Relaxed structures from a DFT study of interstitial H near the interface of SiO2 on Si(111)

They can include metastable forms and reference structures, such as a clean host or a free molecule. Learned potentials proposed many of the starting structures, and made any amorphous part.

A periodic cell (H7O85Si182, charge +1), relaxed in r2SCAN:
274
Lattice="11.5491 0 0 0 13.3358 0 -0.2515 0.7446 30.4363" pbc="T T T"
Si 9.528 3.629 0.572
Si 7.611 0.205 0.654
Si 11.438 0.282 0.683
Si 1.941 3.459 0.748
Si 3.751 6.924 0.738
Si 1.842 10.282 0.706
Si 5.602 10.35 0.683
Si 9.579 10.278 0.675
Si 3.776 0.397 0.786
Si 5.66 3.605 0.821
Si 0.022 6.912 0.756
Si 7.594 6.863 0.852
Si 7.58 9.179 1.341
Si 7.632 2.466 1.394
Si 11.445 2.508 1.434
Si 1.845 12.524 1.43
Si 1.886 5.723 1.494
Si 9.593 5.816 1.477
Si 3.745 9.156 1.493
Si 11.482 9.152 1.489
Si 5.668 12.532 1.508
Si 9.539 12.484 1.483
Si 5.647 5.817 1.596
Si 3.806 2.508 1.757
Si 7.603 9.169 3.744
Si 7.631 2.476 3.784
Si 11.458 2.496 3.813
Si 9.571 5.811 3.833
Si 3.762 9.155 3.843
Si 11.466 9.153 3.837
Si 1.839 12.503 3.804
Si 9.539 12.488 3.835
Si 1.861 5.778 3.854
Si 5.672 5.825 3.922
Si 5.682 12.504 3.859
Si 3.779 2.493 4.045
Si 9.54 1.376 4.611
Si 7.629 4.701 4.596
Si 11.472 4.699 4.641
Si 1.838 8.022 4.602
Si 5.697 8.068 4.623
Si 9.519 8.052 4.58
Si 3.75 11.383 4.62
Si 7.61 11.37 4.603
Si 11.468 11.381 4.606
Si 1.811 1.367 4.654
Si 5.73 1.37 4.672
Si 3.764 4.724 4.732
Si 9.527 8.051 6.949
Si 1.818 1.363 7.011
Si 5.716 1.363 7.014
Si 9.538 1.374 6.973
Si 7.628 4.71 6.954
Si 11.468 4.706 6.99
Si 1.839 8.033 6.956
Si 5.697 8.063 6.98
Si 3.757 11.377 6.98
Si 7.619 11.369 6.968
Si 11.462 11.379 6.963
Si 3.766 4.717 7.056
Si 11.453 6.941 7.738
Si 1.825 10.253 7.741
Si 7.629 0.246 7.778
Si 3.764 0.261 7.772
Si 11.442 0.251 7.785
Si 1.83 3.592 7.786
Si 5.714 3.596 7.757
Si 9.536 3.597 7.754
Si 7.612 6.935 7.753
Si 3.766 6.95 7.769
Si 5.689 10.28 7.772
Si 9.544 10.266 7.762
Si 7.621 0.248 10.133
Si 11.439 0.248 10.144
Si 3.765 0.257 10.135
Si 1.833 3.595 10.133
Si 5.722 3.592 10.098
Si 9.534 3.601 10.103
Si 3.764 6.939 10.114
Si 7.612 6.94 10.117
Si 11.455 6.945 10.095
Si 1.82 10.246 10.094
Si 5.693 10.28 10.133
Si 9.551 10.273 10.131
Si 3.788 2.503 10.863
Si 7.631 2.469 10.903
Si 11.442 2.483 10.887
Si 1.824 5.832 10.877
Si 5.684 5.808 10.878
Si 9.54 5.828 10.879
Si 11.457 9.143 10.944
Si 3.751 9.162 10.874
Si 7.625 9.17 10.903
Si 1.825 12.458 10.879
Si 5.693 12.495 10.945
Si 9.517 12.48 10.969
Si -0.104 2.482 13.229
Si 3.803 2.514 13.203
Si 1.811 5.837 13.228
Si 5.677 5.79 13.228
Si 9.55 5.828 13.229
Si 3.75 9.162 13.214
Si 1.818 12.44 13.225
Si 7.646 2.466 13.258
Si -0.097 9.139 13.33
Si 7.638 9.178 13.263
Si 5.691 12.503 13.318
Si 9.495 12.488 13.346
Si 1.867 1.367 13.83
Si 5.69 8.037 13.888
Si -0.093 4.697 14.023
Si 3.709 4.731 14.024
Si 7.634 4.699 13.965
Si 3.754 11.361 14.032
Si 5.7 1.42 14.069
Si 9.557 1.386 14.135
Si 1.869 8.034 14.073
Si 9.508 8.015 14.109
Si 11.423 11.374 14.083
Si 7.574 11.36 14.189
Si 1.913 1.331 16.111
Si 5.726 8.034 16.195
Si 7.658 4.684 16.296
Si 5.698 1.448 16.435
Si -0.085 4.697 16.376
Si 3.658 4.702 16.402
Si 3.731 11.348 16.381
Si 11.377 11.37 16.446
Si 9.591 1.403 16.532
Si 1.87 8.049 16.459
Si 9.508 7.979 16.497
Si 7.535 11.338 16.612
Si 3.782 13.589 17.049
Si 1.754 3.438 17.114
Si 5.664 3.751 17.067
Si 3.879 6.963 17.133
Si 1.768 10.293 17.148
Si 0.067 13.628 17.088
Si -0.051 6.904 17.184
Si 7.505 6.853 17.154
Si 5.55 10.122 17.226
Si 7.597 13.65 17.214
Si 9.552 3.668 17.279
Si 9.486 10.181 17.301
H 3.705 13.593 18.526
O 5.587 4.364 18.632
O 0.59 0.468 18.654
O 1.544 3.021 18.714
O 7.464 0.508 18.847
O 7.008 6.662 18.762
O 5.236 9.684 18.825
O 1.673 10.328 18.788
O 9.607 3.898 18.921
O 4.519 7.064 18.924
O 9.535 9.929 18.94
Si 5.759 5.79 19.344
Si 1.248 1.655 19.546
Si 0.18 6.785 19.505
Si 4.645 8.579 19.842
H 1.285 5.858 19.852
O 10.316 6.209 20.104
O 0.555 8.269 20.1
Si 1.648 9.467 20.147
O 8.036 11.669 20.175
Si 8.096 13.28 20.209
O 2.607 1.146 20.252
Si 9.508 4.799 20.269
O 3.147 8.85 20.331
Si 8.975 10.371 20.387
O 9.62 13.765 20.366
O 7.92 5.006 20.554
O 0.189 1.916 20.731
O 5.183 5.545 20.81
O 5.61 8.446 21.14
O 8.063 9.236 21.09
O 1.29 10.508 21.324
Si 10.748 0.848 21.44
H 7.689 5.383 21.421
O 10.207 10.672 21.361
O 4.827 1.429 21.537
O 7.282 13.841 21.451
O 10.107 4.075 21.566
Si 3.227 1.505 21.694
O 0.01 12.848 21.855
Si 0.014 11.238 22.01
O 2.771 3.001 22.135
Si 6.785 9.15 22.074
Si 6.071 0.894 22.405
Si 5.184 5.564 22.418
O 1.46 6.896 22.614
O 6.322 10.595 22.613
O 10.137 1.688 22.692
O 6.71 6.061 22.696
O 2.697 13.81 22.833
Si 10.473 3.274 22.907
O 4.006 6.546 22.938
H 0.647 7.276 22.955
O 5.129 4.128 23.134
O 0.465 3.461 23.243
O 5.593 12.968 23.261
O 6.611 2.012 23.423
Si 2.029 3.413 23.526
O 7.182 8.377 23.458
O 0.03 10.848 23.562
Si 2.566 6.391 23.691
Si 6.055 11.567 23.883
Si 7.118 6.873 24.043
O 2.475 4.837 24.078
Si 6.007 3.275 24.198
O 9.709 3.903 24.172
Si 2.301 0.723 24.397
O 8.521 6.288 24.615
O 0.775 13.619 24.642
O 2.387 2.314 24.654
O 7.243 4.072 24.832
O 4.832 11.052 24.791
O 7.35 11.762 24.846
H 9.882 13.098 24.85
Si 0.731 10.598 24.987
O 2.315 10.876 24.95
Si 8.691 4.721 25.092
O 5.873 6.592 25.051
O 2.35 7.158 25.094
O 0.569 9.045 25.343
O 3.33 13.252 25.344
O 5.043 2.857 25.415
Si 3.561 11.666 25.583
Si 11.129 13.095 25.61
O 0.034 11.589 26.054
Si 1.448 7.965 26.16
Si 7.544 11.988 26.446
O 9.119 4.663 26.642
Si 5.762 6.287 26.651
O 7.5 13.556 26.83
O 10.959 0.687 26.908
O 8.947 11.316 26.898
Si 5.105 3.275 26.979
O 0.321 7.142 26.998
O 5.82 4.731 27.067
O 4.378 6.844 27.226
O 7.064 7.072 27.151
O 2.458 8.617 27.245
O 6.369 11.246 27.239
O 3.772 11.448 27.172
O 3.64 3.349 27.621
O 5.933 2.152 27.777
O 8.505 2.409 27.8
O 10.952 3.174 27.846
O 10.627 9.392 27.817
O 1.579 1.779 27.914
Si 9.432 3.712 27.92
Si 7.316 1.354 27.971
Si -0.021 1.671 28.042
Si 3.769 8.09 28.04
Si 5.028 10.847 28.008
Si 10.897 7.806 28.117
O 4.893 9.241 28.073
Si 9.311 10.302 28.105
O 9.459 7.07 28.155
Si 7.963 7.658 28.326
O 8.068 9.269 28.286
Si 2.689 2.644 28.708
O 9.198 4.441 29.348
O 11.094 1.057 29.472
O 3.404 7.627 29.529
O 9.474 11.149 29.466
O 5.092 11.4 29.513
O 7.344 14.052 29.451
O 3.518 1.584 29.622
O 1.97 3.814 29.59
O 0.029 7.637 29.561
H 1.594 10.985 29.65
O 7.227 7.237 29.682
H 5.241 4.378 29.777

A periodic cell (H7O85Si182, charge -1), relaxed in r2SCAN:
274
Lattice="11.5491 0 0 0 13.3358 0 -0.2515 0.7446 30.4363" pbc="T T T"
Si 9.564 3.659 0.555
Si 7.649 0.222 0.714
Si 11.44 0.27 0.686
Si 1.962 3.449 0.715
Si 0.047 6.922 0.742
Si 3.767 6.95 0.733
Si 1.843 10.281 0.714
Si 9.575 10.261 0.708
Si 5.599 10.351 0.704
Si 3.789 0.389 0.786
Si 5.671 3.608 0.808
Si 7.625 6.881 0.854
Si 7.657 2.494 1.389
Si 11.46 2.505 1.415
Si 7.573 9.183 1.372
Si 1.851 12.522 1.432
Si 1.907 5.718 1.467
Si 9.618 5.83 1.482
Si 11.488 9.148 1.506
Si 3.741 9.163 1.521
Si 5.682 12.539 1.511
Si 9.558 12.469 1.522
Si 5.666 5.826 1.57
Si 3.818 2.505 1.744
Si 7.628 2.479 3.78
Si 11.45 2.484 3.796
Si 1.854 5.764 3.834
Si 9.566 5.806 3.833
Si 11.454 9.14 3.85
Si 7.583 9.162 3.763
Si 1.825 12.489 3.804
Si 5.664 5.818 3.902
Si 3.745 9.144 3.86
Si 5.666 12.5 3.857
Si 9.534 12.473 3.862
Si 3.768 2.484 4.033
Si 1.797 1.354 4.645
Si 9.531 1.369 4.61
Si 7.619 4.699 4.594
Si 11.464 4.684 4.629
Si 1.822 8.002 4.607
Si 9.502 8.043 4.586
Si 5.679 8.053 4.63
Si 3.735 11.372 4.62
Si 7.587 11.367 4.603
Si 11.46 11.366 4.624
Si 5.721 1.368 4.666
Si 3.755 4.714 4.72
Si 9.489 8.036 6.948
Si 1.789 1.338 6.999
Si 5.686 1.349 7.009
Si 9.511 1.357 6.972
Si 3.738 4.697 7.045
Si 7.598 4.696 6.951
Si 11.437 4.682 6.976
Si 1.805 8.004 6.96
Si 5.664 8.04 6.984
Si 3.723 11.349 6.97
Si 7.575 11.358 6.956
Si 11.433 11.357 6.974
Si 11.41 6.915 7.729
Si 1.794 10.224 7.746
Si 9.491 10.256 7.744
Si 3.733 0.228 7.751
Si 7.596 0.23 7.776
Si 11.411 0.229 7.788
Si 1.798 3.565 7.768
Si 5.684 3.581 7.758
Si 9.503 3.578 7.751
Si 3.733 6.926 7.773
Si 7.578 6.916 7.759
Si 5.654 10.26 7.767
Si 1.783 3.555 10.108
Si 5.676 3.57 10.1
Si 9.484 3.574 10.1
Si 3.715 6.905 10.116
Si 7.56 6.912 10.12
Si 11.392 6.913 10.079
Si 1.77 10.204 10.096
Si 5.643 10.25 10.125
Si 9.463 10.254 10.099
Si 3.722 13.544 10.105
Si 11.392 13.548 10.147
Si 7.573 13.559 10.13
Si 3.739 2.444 10.811
Si 1.762 5.792 10.844
Si 7.58 2.441 10.906
Si 11.39 2.451 10.88
Si 5.636 5.785 10.898
Si 9.482 5.796 10.887
Si 3.713 9.127 10.879
Si 7.559 9.137 10.917
Si 11.358 9.13 10.882
Si 1.78 12.416 10.873
Si 5.648 12.462 10.943
Si 9.46 12.45 10.971
Si 3.735 2.445 13.131
Si 11.38 2.446 13.223
Si 1.742 5.796 13.177
Si 9.472 5.787 13.24
Si 3.701 9.101 13.215
Si 11.318 9.117 13.234
Si 1.765 12.38 13.221
Si 7.58 2.43 13.264
Si 5.604 5.762 13.251
Si 7.531 9.122 13.285
Si 5.638 12.467 13.319
Si 9.427 12.452 13.354
Si 1.802 1.311 13.787
Si 3.633 4.641 13.936
Si 1.721 8.034 13.903
Si 7.558 4.655 13.986
Si 11.393 4.666 14.01
Si 5.609 7.983 14.027
Si 3.713 11.304 14.026
Si 5.626 1.387 14.063
Si 9.493 1.352 14.143
Si 9.416 7.98 14.109
Si 11.353 11.326 14.062
Si 7.51 11.309 14.2
Si 1.836 1.272 16.064
Si 1.738 8.009 16.205
Si 7.575 4.623 16.322
Si 3.535 4.706 16.252
Si 5.601 1.462 16.438
Si 11.404 4.674 16.367
Si 5.466 7.862 16.353
Si 3.704 11.274 16.377
Si 11.316 11.31 16.432
Si 9.369 7.912 16.505
Si 9.527 1.367 16.553
Si 7.439 11.272 16.63
Si 1.716 3.393 17.03
Si 1.723 10.204 17.035
Si 3.711 13.531 17.001
Si 5.512 3.799 17.061
Si -0.12 6.918 17.107
Si 3.484 6.851 17.127
Si 0.01 13.567 17.065
Si 7.373 6.759 17.223
Si 7.499 13.614 17.184
Si 9.506 3.648 17.297
Si 5.477 10.001 17.323
Si 9.418 10.125 17.288
H 3.611 13.551 18.477
O 1.562 2.975 18.646
O 5.373 4.438 18.593
O 0.598 13.753 18.619
O 1.736 10.227 18.675
O 7.375 0.478 18.826
O 7.087 6.402 18.841
O 9.656 3.897 18.938
O 9.517 9.885 18.938
O 5.279 9.694 18.962
Si 0.205 6.836 19.429
Si 1.25 1.627 19.487
Si 5.71 5.751 19.49
O 4.816 7.112 19.655
H 1.245 5.857 19.817
O 10.305 6.298 20.011
O 0.593 8.294 20.083
Si 4.709 8.659 20.097
Si 1.688 9.495 20.1
O 8.013 11.637 20.123
Si 8.056 13.246 20.157
O 2.595 1.147 20.255
Si 9.663 4.826 20.278
O 9.583 13.745 20.283
Si 8.97 10.358 20.376
O 3.174 8.988 20.468
O 0.167 1.906 20.649
O 8.133 4.841 20.788
O 5.395 5.076 20.944
O 8.101 9.239 21.161
O 1.25 10.639 21.166
Si 10.682 0.892 21.359
O 10.183 10.73 21.355
O 7.273 13.791 21.431
O 4.843 1.472 21.522
O 10.549 4.211 21.49
H 7.868 5.396 21.535
O 5.556 8.814 21.481
Si 3.24 1.543 21.669
Si 0.01 11.305 21.944
O -0.065 12.923 21.888
O 2.792 3.046 22.11
Si 6.885 9.317 22.227
Si 6.111 0.974 22.377
O 10.011 1.806 22.533
Si 5.241 5.493 22.474
O 1.515 7.085 22.583
O 6.711 6.161 22.739
O 6.661 10.83 22.733
Si 10.557 3.321 22.827
O 2.741 13.858 22.841
O 4.017 6.493 22.856
H 0.703 7.467 22.921
O 6.719 2.144 23.297
O 0.494 3.161 23.382
O 5.13 4.21 23.448
O 5.642 13.131 23.361
Si 2.062 3.412 23.518
O 0.137 10.873 23.489
Si 2.58 6.446 23.618
O 7.244 8.49 23.597
O 9.759 4.077 24.009
O 2.309 4.908 23.986
Si 6.185 11.747 23.956
Si 7.123 6.959 24.085
Si 6.127 3.256 24.282
Si 2.414 0.796 24.413
O 2.598 2.385 24.656
O 8.521 6.354 24.658
O 0.884 13.738 24.709
O 4.957 11.127 24.804
H 9.991 13.151 24.768
O 7.362 4.052 24.923
Si 0.828 10.639 24.915
O 2.415 10.921 24.905
O 7.44 11.967 24.951
Si 8.784 4.785 25.059
O 5.874 6.664 25.09
O 2.439 7.179 25.064
O 0.666 9.088 25.295
O 3.42 13.294 25.357
O 5.282 2.629 25.505
Si 3.651 11.707 25.564
Si 11.206 13.138 25.577
O 0.113 11.623 25.982
Si 1.538 8.005 26.114
Si 7.62 12.115 26.543
O 9.313 4.694 26.586
Si 5.776 6.266 26.661
O 10.944 0.672 26.908
O 7.572 13.678 26.916
Si 5.145 3.202 27.011
O 5.767 4.697 27.017
O 0.407 7.206 26.977
O 9.023 11.42 26.958
O 7.124 6.943 27.194
O 2.548 8.668 27.196
O 3.835 11.467 27.157
O 4.425 6.84 27.297
O 6.444 11.363 27.331
O 3.638 3.252 27.558
O 8.5 2.548 27.838
O 10.684 9.44 27.803
O 1.581 1.708 27.935
O 11.001 3.152 27.885
Si 9.516 3.783 27.911
O 5.952 2.2 27.98
Si 3.834 8.142 28.027
O 4.991 9.267 28.014
Si 5.082 10.88 28.011
Si 7.37 1.446 28.069
Si -0.02 1.63 28.055
O 9.536 7.104 28.114
Si 10.966 7.854 28.09
O 8.105 9.266 28.138
Si 9.346 10.317 28.093
Si 8.026 7.658 28.287
Si 2.701 2.595 28.689
O 9.293 4.54 29.329
O 7.472 0.748 29.513
O 11.072 1.008 29.475
O 0.069 7.677 29.548
O 3.425 7.747 29.525
O 9.454 11.09 29.5
O 5.062 11.38 29.535
O 3.532 1.552 29.617
O 2.004 3.79 29.557
O 7.313 7.311 29.675
H 1.595 10.97 29.658
H 5.245 4.379 29.764

A periodic cell (H7O85Si182, charge +1), relaxed in HSE06:
274
Lattice="11.5491 0 0 0 13.3358 0 -0.2515 0.7446 30.4363" pbc="T T T"
Si 9.539 3.614 0.585
Si 7.602 0.199 0.667
Si 11.443 0.278 0.706
Si 0.02 6.9 0.734
Si 3.757 6.918 0.723
Si 1.845 10.276 0.731
Si 5.598 10.334 0.694
Si 9.581 10.257 0.677
Si 3.774 0.39 0.801
Si 1.948 3.452 0.763
Si 5.67 3.592 0.84
Si 7.606 6.849 0.834
Si 7.582 9.164 1.348
Si 7.641 2.457 1.415
Si 11.454 2.5 1.459
Si 1.891 5.721 1.481
Si 9.6 5.805 1.482
Si 3.746 9.142 1.509
Si 11.485 9.135 1.494
Si 1.847 12.516 1.453
Si 5.665 12.52 1.518
Si 9.538 12.47 1.477
Si 5.657 5.812 1.584
Si 3.813 2.499 1.77
Si 7.64 2.468 3.799
Si 11.465 2.49 3.831
Si 1.867 5.776 3.846
Si 9.578 5.803 3.838
Si 11.47 9.14 3.843
Si 7.61 9.155 3.751
Si 1.843 12.496 3.823
Si 9.543 12.478 3.832
Si 5.681 5.82 3.914
Si 3.769 9.146 3.857
Si 5.684 12.495 3.868
Si 3.785 2.486 4.056
Si 9.549 1.365 4.618
Si 7.635 4.696 4.601
Si 11.483 4.696 4.644
Si 1.844 8.014 4.61
Si 9.527 8.04 4.594
Si 5.705 8.057 4.631
Si 3.755 11.375 4.633
Si 7.615 11.36 4.602
Si 11.47 11.371 4.611
Si 1.818 1.361 4.668
Si 5.737 1.363 4.68
Si 3.771 4.721 4.727
Si 1.827 1.359 7.022
Si 5.723 1.359 7.021
Si 9.548 1.367 6.977
Si 7.635 4.706 6.959
Si 11.48 4.703 6.993
Si 1.848 8.027 6.963
Si 9.539 8.039 6.966
Si 5.706 8.052 6.987
Si 3.764 11.374 6.993
Si 7.625 11.359 6.965
Si 11.467 11.372 6.968
Si 3.774 4.714 7.052
Si 1.831 10.248 7.748
Si 7.637 0.236 7.772
Si 11.45 0.244 7.791
Si 3.773 0.26 7.785
Si 1.842 3.588 7.79
Si 5.719 3.594 7.761
Si 9.547 3.592 7.751
Si 3.773 6.943 7.777
Si 7.62 6.926 7.768
Si 11.471 6.931 7.755
Si 5.697 10.27 7.771
Si 9.548 10.259 7.764
Si 3.774 0.262 10.149
Si 1.847 3.592 10.136
Si 5.727 3.594 10.104
Si 9.549 3.599 10.099
Si -0.065 6.933 10.115
Si 3.772 6.932 10.122
Si 7.62 6.931 10.133
Si 1.826 10.243 10.101
Si 5.7 10.269 10.128
Si 9.553 10.265 10.13
Si 7.629 13.573 10.12
Si 11.448 13.581 10.147
Si 3.796 2.512 10.885
Si 7.643 2.461 10.878
Si 11.455 2.483 10.888
Si 1.854 5.813 10.918
Si 5.685 5.806 10.9
Si 9.56 5.826 10.88
Si -0.09 9.14 10.941
Si 3.76 9.156 10.876
Si 7.63 9.162 10.909
Si 1.834 12.458 10.883
Si 5.702 12.483 10.931
Si 9.525 12.476 10.961
Si -0.087 2.486 13.231
Si 3.814 2.538 13.231
Si 7.658 2.456 13.224
Si 9.578 5.832 13.226
Si 3.754 9.156 13.214
Si 1.828 12.444 13.226
Si 1.865 5.812 13.284
Si 5.676 5.798 13.255
Si -0.099 9.134 13.317
Si 7.637 9.168 13.268
Si 5.701 12.485 13.294
Si 9.502 12.486 13.334
Si 1.881 1.371 13.838
Si 7.651 4.694 13.902
Si 5.69 8.045 13.928
Si 5.713 1.401 14.018
Si -0.071 4.698 14.038
Si 3.762 11.358 14.023
Si 9.567 1.389 14.114
Si 1.861 8.033 14.053
Si 9.51 8.014 14.117
Si 11.428 11.371 14.066
Si 3.765 4.723 14.175
Si 7.585 11.355 14.174
Si 1.926 1.35 16.12
Si 7.669 4.671 16.211
Si 5.678 8.054 16.241
Si 5.715 1.402 16.362
Si -0.04 4.711 16.396
Si 1.875 8.043 16.409
Si 3.734 11.348 16.369
Si 11.374 11.37 16.423
Si 9.596 1.412 16.509
Si 9.479 7.966 16.511
Si 3.765 4.734 16.622
Si 7.542 11.333 16.588
Si 3.791 13.587 17.032
Si 5.796 3.634 17.134
Si 7.451 6.811 17.1
Si 1.764 10.283 17.104
Si 0.065 13.632 17.061
Si 1.807 3.453 17.151
Si 9.562 3.691 17.225
Si -0.05 6.933 17.173
Si 7.609 13.636 17.169
Si 3.852 7.052 17.293
Si 5.557 10.161 17.264
Si 9.483 10.183 17.298
H 3.746 13.622 18.511
O 0.542 0.465 18.642
O 1.52 3.007 18.734
O 6.947 6.476 18.689
O 1.66 10.31 18.739
O 7.442 0.51 18.796
O 6.178 3.887 18.765
O 9.514 3.967 18.895
O 4.177 7.42 18.902
O 5.268 9.839 18.88
O 9.534 9.983 18.946
Si 1.201 1.638 19.539
Si 0.213 6.829 19.493
Si 6.466 5.23 19.581
Si 4.568 8.715 19.837
H 1.252 5.84 19.855
O 10.319 6.246 20.106
O 0.636 8.278 20.118
Si 9.56 4.835 20.235
Si 1.648 9.558 20.155
O 7.974 11.686 20.158
Si 8.04 13.293 20.17
O 2.539 1.098 20.26
O 9.557 13.79 20.35
Si 8.917 10.396 20.377
O 3.175 9.174 20.511
O 7.878 5.083 20.583
O 0.125 1.924 20.708
O 5.301 5.385 20.686
O 8.014 9.235 21.042
O 5.572 8.45 21.11
O 1.157 10.617 21.255
O 7.224 0.544 21.397
Si 10.673 0.873 21.425
O 10.089 10.71 21.419
O 4.77 1.391 21.534
H 7.627 5.429 21.509
O 9.964 4.113 21.584
Si 3.174 1.464 21.689
O -0.1 12.885 21.9
Si 6.741 9.126 22.032
Si -0.087 11.277 22.02
O 2.738 2.969 22.115
Si 5.182 5.48 22.308
Si 6.024 0.86 22.384
O 6.722 5.974 22.636
O 1.448 6.862 22.584
O 10.075 1.731 22.671
O 6.318 10.547 22.653
O 4.002 6.458 22.809
O 2.646 13.79 22.841
Si 10.435 3.296 22.902
H 0.734 7.396 22.933
O 0.435 3.516 23.145
O 5.136 4.074 23.076
O 5.581 12.915 23.218
O 6.557 1.955 23.43
O 7.167 8.3 23.381
Si 1.988 3.406 23.487
Si 2.578 6.363 23.63
O 0.008 10.845 23.556
Si 6.04 11.541 23.892
O 2.469 4.818 24.036
Si 7.099 6.82 23.995
Si 5.98 3.239 24.182
O 9.721 3.903 24.196
Si 2.254 0.714 24.4
O 2.294 2.311 24.628
O 8.491 6.243 24.589
O 0.743 13.59 24.667
O 7.235 4.021 24.795
O 4.81 11.062 24.807
O 7.325 11.763 24.86
H 9.853 13.099 24.897
O 5.859 6.55 25.005
O 2.378 7.147 25.03
Si 0.72 10.589 24.972
O 2.296 10.9 24.956
Si 8.665 4.689 25.1
O 0.597 9.022 25.286
O 3.307 13.27 25.341
O 4.995 2.876 25.396
Si 3.542 11.685 25.59
Si 11.108 13.063 25.644
Si 1.465 7.94 26.109
O 0.004 11.548 26.052
Si 7.529 11.984 26.458
O 9.078 4.627 26.649
Si 5.755 6.277 26.616
O 7.5 13.548 26.847
O 8.931 11.309 26.905
Si 5.088 3.274 26.964
O 5.808 4.726 27.038
O 0.332 7.136 26.958
O 10.978 13.974 26.953
O 7.052 7.06 27.121
O 4.381 6.842 27.198
O 2.461 8.588 27.204
O 3.758 11.474 27.179
O 6.353 11.257 27.255
O 3.641 3.347 27.638
O 5.93 2.149 27.734
O 8.499 2.389 27.835
O 10.941 3.149 27.817
O 10.621 9.375 27.785
O 1.582 1.787 27.921
Si 9.426 3.689 27.931
Si 7.301 1.347 27.98
Si 3.768 8.085 28.015
O 4.874 9.248 28.03
Si 5.008 10.851 28.009
Si -0.013 1.66 28.056
O 9.462 7.054 28.085
Si 10.898 7.792 28.078
Si 9.308 10.279 28.093
O 8.068 9.246 28.249
Si 7.969 7.638 28.289
Si 2.689 2.642 28.725
O 9.224 4.419 29.359
O 7.296 0.729 29.464
O 11.115 1.077 29.498
O -0.003 7.622 29.536
O 3.418 7.639 29.512
O 9.473 11.1 29.467
O 5.073 11.365 29.524
O 3.508 1.578 29.638
O 1.973 3.809 29.606
O 7.267 7.223 29.662
H 1.601 10.99 29.675
H 5.261 4.351 29.796
